DFT results

formula; symmetry; system; functional; remark; m_e* [m₀]; measured
SiO2; P212121; -0.5% biaxial strain in the (001) plane; GGA-PBEsol; -; 0.54; SiO2 (amorphous): electron mass = 0.5 m_e (film, tunnelling effective mass, thermally grown thin oxide, Fowler-Nordheim tunnelling)
C₆F₆; No. 14; -; HSE06+D3(BJ); -; 0.65; -
CsInZnF6; P312; -; r²SCAN; -; 0.61; -
C18H15NO2; P21; -; DFT-LDA; -; 2.78; -
ordered Ba₀.₂₅Sr₀.₇₅O; No. 65; -; r²SCAN; doubtful; 0.53; -
magnesium hexafluorogermanate (MgGeF₆); No. 163; -; r²SCAN; -; 0.63; -
C₇H₄Br₂Se; No. 11; -; r²SCAN+D3(BJ); doubtful; 1.37; -
CaPdO3; P63/mmc; -; HSE; -; 0.87; -